Computed values

## CH2OH(ads) → CH2(ads) + OH(ads) on Mo(321)
rev-vdW-DF2 results
stretched C-O bond length in the TS geometry (bond breaking): 1.91 Å
transition-state imaginary-mode wavenumber with immobile slab atoms, sign dropped: 416 cm-1
net QTAIM charge on the adsorbate in the transition state: -0.65 e
ZPE difference between transition state and initial state: -0.07 eV

## the reaction CHC(O)CH2O* → CH2C(CH)O* + O* on Cu(111)
rev-vdW-DF2 results
stretched C-O bond length in the TS geometry (bond breaking): 2.21 Å
transition-state imaginary-mode wavenumber with immobile slab atoms, sign dropped: 289 cm-1
net QTAIM charge on the adsorbate in the transition state: -1.64 e
ZPE difference between transition state and initial state: -0.08 eV

## CCHCHCHCO(ads) → CCHCHCHC(ads) + O(ads) on Rh(111) at an O precoverage of 7.9 nm⁻², 1.01 nm² cell
rev-vdW-DF2 results
remark: the barrier may be too high, as the path starts above the reactants' lowest state; the layer rearranges into a higher form than its reference, and a lower one may exist; the search may have missed a lower arrangement of the layer
stretched C-O bond length in the TS geometry (bond breaking): 1.85 Å
transition-state imaginary-mode wavenumber with immobile slab atoms, sign dropped: 497 cm-1
net QTAIM charge on the adsorbate in the transition state: -0.78 e
ZPE difference between transition state and initial state: -0.06 eV

## reaction cyclo[C(CH(CH3)2)CH(O)CHC(CH3)CHCH]* → cymene* + O* on Ru(0001), cymene: p-cymene
rev-vdW-DF2 results
stretched C-O bond length in the TS geometry (bond breaking): 1.73 Å
transition-state imaginary-mode wavenumber with immobile slab atoms, sign dropped: 397 cm-1
net QTAIM charge on the adsorbate in the transition state: -0.95 e
ZPE difference between transition state and initial state: 0.01 eV